Calculated properties

At the r2SCAN+rVV10 level, polar orthorhombic (Pca21) ZrO2 with Pb on 6.25% of the cation sites and compensating vacancies on 3.12% of the O sites (stress-free, one quasi-random Zr30Pb2O62 cell) shows an average Bader charge of Pb of 1.36 e, an average Bader charge of Zr of 2.68 e and an average Bader charge of O of -1.34 e.

At the r2SCAN+rVV10 level, orthorhombic antipolar HfO2 (space group No. 61, Pbca) containing lead on 6.25% of its cation sites and charge-balancing oxygen vacancies on 3.12% of its O sites (zero external stress, random alloy modelled by one Hf30Pb2O62 SQS) shows an average Bader charge of Pb of 1.36 e, an average Bader charge of Hf of 2.72 e and an average Bader charge of O of -1.36 e.

According to r2SCAN+rVV10, Pb-substituted polar orthorhombic ZrO2 with Pb on 9.38% of cation sites and 4.69% of the O sites vacant to compensate it (zero external stress, random alloy modelled by one Zr29Pb3O61 SQS) has an average Bader charge of Pb of 1.36 e, an average Bader charge of Zr of 2.67 e and an average Bader charge of O of -1.34 e.

According to r2SCAN+rVV10, Pb-doped tetragonal (P42/nmc) Hf0.5Zr0.5O2 with Pb on 9.38% of cation sites and compensating vacancies on 4.69% of O sites (zero external stress, random alloy modelled by one Zr15Hf14Pb3O61 SQS) (remark: the tetragonal cell is distorted, and is tetragonal only on average) has an average Bader charge of Pb of 1.40 e, an average Bader charge of Hf of 2.72 e, an average Bader charge of Zr of 2.69 e and an average Bader charge of O of -1.35 e.

At the r2SCAN+rVV10 level, monoclinic (P21/c) Hf0.5Zr0.5O2 with Pb on 6.25% of the cation sites and compensating vacancies on 3.12% of the O sites (stress-free, one quasi-random Hf15Zr15Pb2O62 cell) shows an average Bader charge of Pb of 1.37 e, an average Bader charge of Hf of 2.71 e, an average Bader charge of Zr of 2.67 e and an average Bader charge of O of -1.35 e.

According to r2SCAN+rVV10, orthorhombic antipolar HfO2 (space group No. 61, Pbca) containing lead on 9.38% of its cation sites and charge-balancing oxygen vacancies on 4.69% of its O sites (zero external stress, random alloy modelled by one Hf29Pb3O61 SQS) has an average Bader charge of Pb of 1.38 e, an average Bader charge of Hf of 2.72 e and an average Bader charge of O of -1.36 e.